1. Cs2TlMnBr3Cl3 (I4/mmm, tetragonal): r2SCAN+rVV10 volume per atom 32.2 Å3/atom
2. CaMgCu2As2 (P-3m1, trigonal): r²SCAN volume per atom 18.0 Å3/atom
3. Y2Zn2O5 (C2/m): r²SCAN volume per atom 14.1 Å3/atom
4. Fe6C (P-31m, trigonal): r²SCAN volume per atom 11.1 Å3/atom
5. HfSbPS6 (P-1, triclinic): r2SCAN+rVV10 volume per atom 25.1 Å3/atom
6. (H3O)Fe2O(AsF5)(AsF6)3F2 (P21/m): r2SCAN+U+rVV10 volume per atom 13.0 Å3/atom
7. Cd2InSbTe2 (Imm2, orthorhombic): r²SCAN volume per atom 35.4 Å3/atom
8. W2MnB4 (Immm, orthorhombic): GGA-PBEsol volume per atom 9.1 Å3/atom
9. Al3CO2 (P3, trigonal), spin-unpolarized: r2SCAN+rVV10 volume per atom 10.4 Å3/atom
10. InSi2Sb (I-42d): r2SCAN+rVV10 volume per atom 27.1 Å3/atom
11. Mn4Ni7Zn (P4/mmm, tetragonal): r²SCAN volume per atom 11.6 Å3/atom
12. CoInSn2 (Cm, monoclinic): r²SCAN volume per atom 21.4 Å3/atom
13. FeMoO4 (Pnc2, orthorhombic): r2SCAN+U volume per atom 10.7 Å3/atom
14. ZrTi2N4 (C2/m, monoclinic): r²SCAN volume per atom 10.4 Å3/atom
15. BiNi3O6 (P2_12_12_1, orthorhombic): r2SCAN+U+rVV10 volume per atom 10.4 Å3/atom
16. Si2S5 (P1, triclinic): r2SCAN+rVV10 volume per atom 24.4 Å3/atom